Simulation summary

rhombohedral PtFrF6 (R-3m) by PET-MAD-S 1.6 (machine-learned potential) (remark: doubtful: it relaxed to a cell whose proportions differ from the given one's by over 8%) → volume 18.5 Å³/atom
tetragonal Mo3Nb (P42/mmc) by HSE06 → volume 16.2 Å³/atom